MgN2 (space group #139) / PET-MAD-S 1.6 (machine-learned potential) / lowest optical phonon at the zone centre (negative if imaginary) 164.9 cm⁻¹